First-principles data

Crystal; Space group; Case; Theory; Remark; Result
KAuGa2Te4; #82; -; r2SCAN; -; density of states within about 0.4 eV of the Fermi level 0.237 states/eV per atom
Ba4SnSi3Ge4; #1; -; r2SCAN; -; "density of states within about 0.4 eV of the Fermi level 0.182 states/eV per atom; energy of mixing from BaSiGe and BaSnGe in the P2/c structure 11.04 meV/atom"
Ti2MnRh2CoAl2; #115; substitutional Fe impurity at the Co site, site fraction 1/4; TASK; doubtful: the average over energy may be far from the value at the Fermi level itself, and can even change the other way; density of states within about 0.4 eV of the Fermi level 0.609 states/eV per atom
Rh2PtAl; #119; substitutional Ge impurity at the Al site, site fraction 1/8; r2SCAN+rVV10; -; density of states within about 0.4 eV of the Fermi level 0.967 states/eV per atom
GeSi7; #166; +0.8% biaxial strain in the (0001) plane ({111} of the parent cubic lattice); HSE12; -; density of states within about 0.4 eV of the Fermi level 0.360 states/eV per atom
ScNbB3; #63; neutral B monovacancy (site 1 of 3), 50-atom supercell; HISS; -; density of states within about 0.4 eV of the Fermi level 0.242 states/eV per atom
FeCoAs; #157; -; LDA; -; "density of states within about 0.4 eV of the Fermi level 1.016 states/eV per atom; spin polarisation near the Fermi level -58.53 %; largest spin moment on one atom 2.109 μB"
Au6Ag; #123; substitutional Ni impurity at the Au site (12-fold site), site fraction 1/24; rev-vdW-DF2; -; density of states within about 0.4 eV of the Fermi level 0.388 states/eV per atom
Sc6InGa; #123; substitutional Ta impurity at the Sc site (next to 4 In and 8 Sc), site fraction 1/24; r2SCAN; -; density of states within about 0.4 eV of the Fermi level 1.286 states/eV per atom
L21 ScNi2Ga; -; neutral antisite Ni on the Sc sublattice, 32-atom supercell; LDA; -; density of states within about 0.4 eV of the Fermi level 0.665 states/eV per atom
Mg2Sc3Hf; #123; neutral Mg monovacancy, 24-atom supercell; rev-vdW-DF2; -; density of states within about 0.4 eV of the Fermi level 1.268 states/eV per atom
ZrTe; #187; substitutional Cl impurity at the Te site, site fraction 1/18; r2SCAN; -; density of states within about 0.4 eV of the Fermi level 0.348 states/eV per atom
Sc6Ge2PTe3; #12; -; r2SCAN+D3(BJ)-ATM+SOC; -; density of states within about 0.4 eV of the Fermi level 0.267 states/eV per atom
D0c Pt3Al; -; -; optB88-vdW; -; density of states within about 0.4 eV of the Fermi level 0.503 states/eV per atom
YCu3O4; #223; neutral O self-interstitial, 32-atom supercell; HSE06; -; density of states within about 0.4 eV of the Fermi level 0.265 states/eV per atom
Li3AgGa2Al3; #189; -; BEEF-vdW; -; density of states within about 0.4 eV of the Fermi level 0.291 states/eV per atom